Computed values

r²SCAN molecular dynamics gives the recoil ejection of AlCl from the surface of initially bare Al(111), then modified (added Cl: 14.5 per nm²) (kick along the outward normal to the group fragment of 1 Al and 1 Cl as a whole with ligands that it shared with its neighbours, which has 8 Al-Al and 1 Cl-Al bonds to the surface and whose Al lies 5.68 Å below the highest atom, 0.83 nm² cell at 0 K, one trajectory after a recoil of 11.31 eV) a potential energy gained by the system at time 114.27 fs of 7.43 eV, a potential energy gained by the system at time 183.5 fs of 5.84 eV, a potential energy gained by the system at time 231.84 fs of 6.57 eV, a potential energy gained by the system at time 266.79 fs of 6.54 eV, a potential energy gained by the system at time 305.74 fs of 7.20 eV and a potential energy gained by the system at time 344.7 fs of 7.30 eV. r²SCAN molecular dynamics gives the recoil ejection of MgF4 from the surface of (100) surface of MgO, initially bare, where 2.8 O per nm² are each replaced by 2 F (kick along the outward normal to the group MgF4 as a whole with ligands that it shared with its neighbours, which has 4 F-Mg bonds to the surface and whose Mg is outermost, 1.41 nm² cell at 0 K, one trajectory after a recoil of 17.76 eV) (remark: the fragment may still share charge with the slab where its flight was stopped) a potential energy gained by the system at time 8.98 fs of 1.89 eV, a potential energy gained by the system at time 19.59 fs of 4.54 eV, a potential energy gained by the system at time 28.74 fs of 6.27 eV, a potential energy gained by the system at time 40.22 fs of 8.03 eV and a potential energy gained by the system at time 54.34 fs of 9.58 eV. r²SCAN molecular dynamics gives the recoil ejection of SiF from the surface of H-passivated Si(110) (one H per top-layer Si) after substitution of F for H at 7.2 nm⁻² (SiF group with 3 Si–Si bonds to the solid and its Si at 1.33 Å below the outermost atom, launched as a whole with 8.874 eV along the outward normal, 1.25 nm² surface cell, T = 0 K, single trajectory) a potential energy gained by the system at time 8.79 fs of 0.89 eV, a potential energy gained by the system at time 17.79 fs of 2.39 eV, a potential energy gained by the system at time 29.79 fs of 4.11 eV, a potential energy gained by the system at time 41.79 fs of 5.18 eV, a potential energy gained by the system at time 59.79 fs of 6.36 eV and a potential energy gained by the system at time 82.29 fs of 7.14 eV. r²SCAN molecular dynamics predicts that the recoil ejection of HfF from the surface of reconstruction of clean monoclinic HfO2(001) in which 2 F were then put in place of O at 11.4 per nm² (20.23 eV outward normal kick, whole HfF moiety with shared ligands, anchored by 2 Hf-O, 4 Hf-F and 1 F-Hf bonds, Hf 1.22 Å below the highest atom, 1.06 nm² cell, 0 K, 1 trajectory) (remark: may be off, as the trajectory didn't conserve energy well) has a potential energy gained by the system at time 13.36 fs of 2.38 eV, a potential energy gained by the system at time 24.59 fs of 4.12 eV, a potential energy gained by the system at time 39.11 fs of 6.32 eV, a potential energy gained by the system at time 55.69 fs of 8.19 eV, a potential energy gained by the system at time 76.81 fs of 8.82 eV and a potential energy gained by the system at time 101.27 fs of 11.03 eV. r²SCAN molecular dynamics predicts that the recoil ejection of NH3 from the surface of rearranged form of amorphous Si3N4 with NH2 and NH, then modified (added HF: 5.2 per nm²) (kick along the outward normal to the group NH3 as a whole, which has no covalent bonds to the surface and whose N lies 2.21 Å below the highest atom, 1.16 nm² cell at 0 K, one trajectory after a recoil of 0.5899 eV) (remark: may be off, as the trajectory didn't conserve energy well; a learned potential made the glass) has a potential energy gained by the system at time 181.3 fs of 0.40 eV and a potential energy gained by the system at time 214.3 fs of 0.41 eV. r²SCAN molecular dynamics gives one impact of a neutral 5 eV O atom on monolayer MoS2 (0° incidence, targeted 0.1 Å from the highest Mo, straight-line path 1.77 Å from one top-layer S atom and 1.80 Å from another, 0 K slab, z positive into the surface from the host's highest atom) (remark: the total energy wasn't well conserved; one trajectory, not a mean) a potential energy gained by the system at time 73.6 fs of 2.13 eV, a potential energy gained by the system at time 94.7 fs of 2.45 eV, a potential energy gained by the system at time 220 fs of -0.60 eV, a potential energy gained by the system at time 303 fs of 1.83 eV, a potential energy gained by the system at time 410.3 fs of 2.54 eV and a potential energy gained by the system at time 564.8 fs of 0.54 eV. r²SCAN molecular dynamics gives the recoil ejection of Ru from the surface of clean (10-10)-oriented ruthenium surface (Ru recoil of 11.24 eV, one trajectory, polar 25° from the outward normal, azimuth random among open directions, the Ru being the highest atom with 8 bonds to surface Ru atoms, 0.92 nm² cell, 0 K) a potential energy gained by the system at time 128.13 fs of 7.24 eV, a potential energy gained by the system at time 162.59 fs of 7.49 eV and a potential energy gained by the system at time 201.72 fs of 7.53 eV. r²SCAN molecular dynamics predicts that one impact of a neutral 35 eV Ar atom on pristine (100)-oriented Si0.5Ge0.5 surface with p(2×2)-ordered asymmetric dimers (target at 0 K, bombarded at normal incidence, line of incidence 0.80 Å from Ge in the surface plane and 1.81 Å from Ge 1.5 Å beneath it, depth zero at the highest host atom, negative on the vacuum side) (remark: one trajectory, not a mean) has a potential energy gained by the system at time 224.9 fs of 19.61 eV and a potential energy gained by the system at time 434.9 fs of 15.67 eV. r²SCAN molecular dynamics gives the recoil ejection of Ti from the surface of initially bare TiN(100), then modified (added O: 22.4 per nm²) (kick along the outward normal to the Ti atom, which has 5 Ti-O bonds to the surface and lies 2.15 Å below the highest atom, 0.71 nm² cell at 0 K, one trajectory after a recoil of 14.77 eV) a potential energy gained by the system at time 7.18 fs of 2.16 eV, a potential energy gained by the system at time 15.03 fs of 3.31 eV, a potential energy gained by the system at time 22 fs of 3.91 eV, a potential energy gained by the system at time 31.2 fs of 6.23 eV, a potential energy gained by the system at time 41.99 fs of 8.23 eV and a potential energy gained by the system at time 53.05 fs of 9.51 eV. r²SCAN molecular dynamics gives one impact of a neutral 5 eV O atom on reconstructed amorphous SiO2 with F (perpendicular impact on a slab at 0 K, lateral offsets of 0.56 Å from F lying 1.4 Å below the uppermost host atom and 0.92 Å from Si lying 2.3 Å below it, depth negative above that atom) (remark: the total energy wasn't well conserved; one trajectory, not a mean; a learned potential made the glass) a potential energy gained by the system at time 72.8 fs of 3.61 eV, a potential energy gained by the system at time 88.6 fs of 2.81 eV, a potential energy gained by the system at time 114.9 fs of 2.20 eV, a potential energy gained by the system at time 139.1 fs of 2.66 eV, a potential energy gained by the system at time 220.1 fs of 2.05 eV and a potential energy gained by the system at time 261.8 fs of 1.98 eV. r²SCAN molecular dynamics predicts that the recoil ejection of F from the surface of rearranged form of fluorinated wurtzite ZnO(10-10), with F (T = 0 K, cell area A = 1.34 nm², E_recoil = 7.238 eV, outward and ⊥ surface, F bound to 3 substrate Zn atoms, height −1.93 Å relative to the topmost atom, single trajectory) has a potential energy gained by the system at time 64.09 fs of 5.94 eV and a potential energy gained by the system at time 81.53 fs of 6.21 eV. r²SCAN molecular dynamics gives the recoil ejection of Si(OH) from the surface of amorphous Si2N2O with 1.7 NH2, 3.4 OH and 3.4 NH per 100 Å² (Si(OH) launched outward along the surface normal with 21.47 eV, all its atoms moving at one velocity, 1 Si-O and 2 Si-N surface bonds, Si 2.26 Å below the highest atom, 1.18 nm² cell at 0 K, single run) (remark: a learned potential made the glass) a potential energy gained by the system at time 67.68 fs of 14.67 eV, a potential energy gained by the system at time 87.48 fs of 14.10 eV, a potential energy gained by the system at time 105.2 fs of 14.66 eV and a potential energy gained by the system at time 126.77 fs of 13.51 eV. r²SCAN molecular dynamics predicts that the recoil ejection of N from the surface of surface obtained by adding 4.8 N atoms per nm² to bare Mo(110) (7.613 eV N recoil perpendicular to and away from the surface, outermost site, 3 N–Mo surface bonds, cell area 0.84 nm², 0 K, one run) has a potential energy gained by the system at time 5.48 fs of 1.93 eV, a potential energy gained by the system at time 12.61 fs of 5.11 eV, a potential energy gained by the system at time 23.8 fs of 6.38 eV, a potential energy gained by the system at time 39.74 fs of 6.82 eV and a potential energy gained by the system at time 59.39 fs of 7.00 eV. r²SCAN molecular dynamics predicts that the recoil ejection of Co from the surface of clean (0001)-oriented cobalt surface (recoil atom: outermost Co, Co–Co bonds to surface: 9, direction: outward normal, recoil energy: 6.708 eV, cell area: 0.63 nm², temperature: 0 K, trajectories: 1) has a potential energy gained by the system at time 12.77 fs of 0.54 eV, a potential energy gained by the system at time 23 fs of 1.18 eV, a potential energy gained by the system at time 36.3 fs of 2.15 eV, a potential energy gained by the system at time 48.68 fs of 3.03 eV, a potential energy gained by the system at time 65.88 fs of 4.07 eV and a potential energy gained by the system at time 86.93 fs of 5.02 eV. r²SCAN molecular dynamics predicts that one impact of a neutral 50 eV Ar atom on GaN(0001) with 0.75 ML Cl (three per four top-layer Ga atoms) (along the surface normal, aimed 0.1 Å off the outermost atom (Cl), line of flight 0.13 Å from Cl located 2.1 Å above the top and 0.40 Å from Ga at the top, substrate at 0 K, depths positive below the host's highest atom, negative above) (remark: one trajectory, not a mean) has a potential energy gained by the system at time 453.4 fs of 20.08 eV. r²SCAN molecular dynamics predicts that one impact of a neutral 25 eV Xe atom on clean (111)-oriented copper surface (θi = 0° from the normal, aim point 0.1 Å off the topmost Cu, impact parameter b = 0.10 Å (top Cu) and 1.36 Å (Cu, 2.1 Å deep), T_slab = 0 K, depth = 0 at the topmost host atom, positive downward) (remark: one trajectory, not a mean) has a potential energy gained by the system at time 1.3 fs of -0.05 eV, a potential energy gained by the system at time 11.6 fs of -0.07 eV, a potential energy gained by the system at time 22.3 fs of -0.01 eV, a potential energy gained by the system at time 33 fs of 0.55 eV, a potential energy gained by the system at time 44.2 fs of 5.50 eV and a potential energy gained by the system at time 49.4 fs of 9.54 eV. r²SCAN molecular dynamics gives the recoil ejection of AlF2 from the surface of OH-terminated a-Al2O3, reconstructed, then dosed with HF at 1.8 nm⁻² (18.77 eV center-of-mass recoil of AlF2 along the outward normal, with its Al atom 1.68 Å below the highest atom and 2 Al-O bonds to the substrate, cell area 1.11 nm², T = 0 K, one trajectory) (remark: may be off, as the trajectory didn't conserve energy well; a learned potential made the glass) a potential energy gained by the system at time 7.25 fs of 1.28 eV, a potential energy gained by the system at time 14.61 fs of 3.23 eV, a potential energy gained by the system at time 22.21 fs of 5.04 eV, a potential energy gained by the system at time 30.25 fs of 6.61 eV, a potential energy gained by the system at time 40.46 fs of 8.37 eV and a potential energy gained by the system at time 50.96 fs of 9.82 eV. r²SCAN molecular dynamics predicts that the recoil ejection of H from the surface of surface obtained by adding 1.2 H atoms per nm² to bare W(110) (3.276 eV H recoil perpendicular to and away from the surface, outermost site, 3 H–W surface bonds, cell area 0.85 nm², 0 K, one run) has a potential energy gained by the system at time 2.21 fs of 0.54 eV, a potential energy gained by the system at time 4.79 fs of 1.56 eV, a potential energy gained by the system at time 8.27 fs of 2.51 eV, a potential energy gained by the system at time 12.52 fs of 2.86 eV and a potential energy gained by the system at time 19.65 fs of 3.05 eV.